Calculated properties

Within GGA-PBEsol, a neutral C vacancy (site 1 of 2) in Sc2C3N6 [C2/m] (33-atom cell, from the pure elements) is found to have a formation enthalpy of 2.36 eV.
As on the Te site in K$_2$Na$_2$SeTe [P4mm] (1 in 8) was studied in r2SCAN+D3(BJ)-ATM, where its net spin magnetic moment per cell equals 1 Bohr magnetons and its largest local magnetic moment (spin contribution) equals 0.548 Bohr magnetons.
Within BEEF-vdW, BaSrAu$_4$ (100) [Immm] (4.7 Å film) (remark: doubtful: it includes the strain energy of another functional's geometry) is found to have a surface energy per unit area of 0.57 J/m^2.
Within DD-r2SCANH, a neutral native S interstitial in Cs$_2$CdS$_2$ [Ibam] (50-atom cell) is found to have a theoretical largest eigenvalue gap in the neighborhood of the Fermi level of 4.300 eV and a theoretical energy gap between occupied and unoccupied states of 4.300 eV.